Relaxed structures from a DFT study of the gas-phase protolysis TaH3Cl2 + H2 → TaH4Cl + HCl

They can include metastable forms and fragments. Learned potentials proposed many of the starting structures.

The products' complex (2 Cl, 5 H and 1 Ta atoms, singlet), relaxed in ωB97X-D3(BJ):
8
pbc="F F F"
Ta -0.247 -0.304 0.315
Cl -1.313 1.298 1.529
Cl 1.548 1.352 -0.724
H 1.39 -0.77 0.814
H -1.46 -1.467 -0.126
H -0.252 -1.753 1.272
H -0.543 -0.301 -1.432
H 0.877 1.946 -1.648
